{"compound": "TiN(111) with a full monolayer of O at the next-layer N lattice sites and 1/3 ML H bonded to O", "system": "reaction O-H* + Zr(NMe2)4 → O-Zr(NMe2)3* + HNMe2 (with further changes of bonds; Zr(NMe2)4 = tetrakis(dimethylamido)zirconium), lateral cell area: 0.93 nm²", "method": "r2SCAN+rVV10", "remark": "other bonds change too", "newly formed Zr-O bond length in the product [Å]": 2.16}